DFT results

BC adsorbed on the Mo(321) surface by rev-vdW-DF2 (remark: this method missed its lab check) => formation energy E_f with respect to gaseous BH3, CH4 and H2 -0.88 eV
N on O's site in amorphous In-Ga oxide (In:Ga = 1:1), at an O site originally bonded to Ga at 1.98 Å, Ga at 2.04 Å, In at 2.16 Å, In at 2.54 Å, Fermi level at the conduction band minimum, against ½N2 and ½O2 by HSE06 (relaxed in HSE06) (remark: a learned potential made the glass; not checked against measurements, and a related check on crystals missed; one site in one model) => ΔEf (charge +1) 5.23 eV, ΔEf (charge 0) 4.75 eV, ΔEf (charge -1) 3.57 eV
Mo((CH3)3CN)2(HN(CH3)2)(N(CH3)2)N adsorbed on Mo/N-terminated β-Mo2N(001) by RPBE//rev-vdW-DF2 (remark: the same calculation in rev-vdW-DF2 missed its lab check) => energy of formation from Mo(s), CH4(g), NH3(g) and H2(g) 12.85 eV
Cl interstitial in 5:1:6 (In:Ga:Zn) amorphous In-Ga-Zn oxide, at a site where it rests at charge -1 as a chloride ion, with Cl bonded to Zn at 2.32 Å, Zn at 2.38 Å, In at 2.97 Å, Fermi level at the conduction band minimum, against ½Cl2 by r2SCAN (remark: a learned potential made the glass; not checked against measurements; one site in one model) => ΔEf (charge -1) -0.80 eV
CH3NC adsorbed on Si-terminated Mo5Si3(110) by RPBE//rev-vdW-DF2 (remark: the same calculation in rev-vdW-DF2 missed its lab check) => formation energy E_f with respect to gaseous CH4, NH3 and H2 3.32 eV
cyclo-CH2CH2CH2CH2CH/NiSi(111) (Ni/Si termination) by rev-vdW-DF2 (remark: this method missed its lab check) => formation energy referenced to gas-phase CH4 and H2 2.71 eV
TaCp(CO)3 adsorbed on Al-terminated Al3Ta(110) by optB88-vdW//rev-vdW-DF2 (remark: the same calculation in rev-vdW-DF2 missed its lab check) => energy of formation from Ta(s), CH4(g), H2O(g) and H2(g) 8.82 eV
H adatom on Rh(111) precovered with 2.0 CN per nm², slab cell with a surface area of 1.01 nm² by r2SCAN+rVV10//rev-vdW-DF2 (remark: the same calculation in rev-vdW-DF2 missed its lab check on clean surfaces; the slab's lower magnetic state isn't used) => ΔEf (vs. H2(g)) -0.59 eV, change in adsorbate binding energy from the clean surface (positive = weakened, negative = strengthened) 0.04 eV